Computed values

AgZnScY in P4mm; r2SCAN meta-GGA; density of states within about 0.2 eV of the Fermi level 0.770 states/eV per atom; mean Fermi velocity 3.258 10⁵ m/s; Drude plasma energy (mean over directions) 3.553 eV; Drude plasma energy (in the basal plane) 3.984 eV; Drude plasma energy (along c) 2.476 eV; resistivity times mean free path, ρλ (mean over directions) 15.40 10⁻¹⁶ Ω m²
FePTe in P21/c; HSE06 hybrid DFT; volume 16.3 Å³ per atom
TaAsO5 in P4/nmm, -1.2% uniaxial strain along [110]; r2SCAN+rVV10; energy relative to the unstrained cell 0.905 meV/atom; uniaxial stress, positive in tension -1.892 GPa
GaPSiSe in P3m1; PBEsol+D3(BJ) (remark: without LO-TO splitting); top optical phonon 471 cm⁻¹
Sn2Ge2SSe3 in Pm, +3% biaxial strain in the (001) plane; r2SCAN+rVV10; volume 25.8 Å³ per atom
Ag4FrBr5 in Immm; r2SCAN meta-GGA (remark: doubtful); mean electronic relative permittivity 4.282; long-wavelength refractive index (mean over directions) 2.069
Sr3Na3AsSb2 in P-62m, at 1.5 GPa; GGA-PBEsol; volume 28.4 Å³ per atom
ReVS3Te in P3m1; DFT-LDA; density of states within about 0.2 eV of the Fermi level 0.783 states/eV per atom
MoCo3N4 in Pmn21; GGA-PBEsol; volume 9.7 Å³ per atom
MgAgAs-type PtTiGe, at 12 GPa; MS2; volume 16.3 Å³ per atom
A15 SnZr3; LAK; theoretical band gap 0.00 eV [expt.: band gap = 0 eV (A15, a metal, no gap)]
LaCuGa2Al4 in P4/mmm; GGA-PBEsol; resistivity at 300 K 20.9 μΩ cm
Ni6VTa in Cmmm, +3% uniaxial strain along [100], other dimensions held; HISS; density of states within about 0.2 eV of the Fermi level 0.295 states/eV per atom; energy relative to the unstrained cell 12.20 meV/atom; uniaxial stress, positive in tension 11.36 GPa
Ca3S2Se in Immm; GGA-PBEsol; volume 23.4 Å³ per atom
NaTlS in P4/nmm; vdW-DF3-opt2; volume 25.1 Å³ per atom
MoNbVP3 in R3, +1.6% biaxial strain in the (0001) plane; r2SCAN+D3(BJ)-ATM; volume 14.8 Å³ per atom
BiRuNb in F-43m; r2SCAN meta-GGA; mean electron mass 0.32 electron masses
In3Mg in Pm-3m; GGA-PBEsol; bulk modulus 46 GPa
In3Sc2YSe6 in C2/m; GGA-PBEsol; volume 25.2 Å³ per atom
Zn2CdSTeSe in C2; GGA-PBEsol; lowest optical phonon at the zone centre (negative if imaginary) 47.25 cm⁻¹
Au2RhLu in P4/mmm, on the lattice of ScRhAu2; DFT-LDA; density of states within about 0.2 eV of the Fermi level 0.135 states/eV per atom
chalcopyrite ZnSiN2, +1% biaxial strain in the (110) plane; GGA-PBEsol; energy relative to the unstrained cell 2.761 meV/atom; mean in-plane stress, positive in tension 4.290 GPa
Ru2WTi3 in P4/mmm; PET-MAD-S 1.6 (machine-learned potential); bulk modulus 170 GPa
In2AsN in P4/mmm; GGA-PBEsol (remark: doubtful: the cell and its end members may not have kept one structure); energy of mixing from InN and InAs in the Fm-3m structure 434.8 meV/atom